1. spinel Mg2VO4, point defect Si_Mg, substitution level 1/8: mBEEF N(E) within ~0.4 eV of EF 0.289 states/eV per atom, near-EF spin polarization 100 %, net magnetic moment of the simulation cell (spin only) 5.999 Bohr magnetons, maximum local spin moment 1.720 Bohr magnetons
2. Ta5Pt (C2/m), (100) surface, 4.8 Å film: r²SCAN average nearest-neighbour interatomic distance 2.693 angstrom, height difference between the highest and lowest nuclei in the film 2.850 angstrom, minimum interatomic distance 2.675 angstrom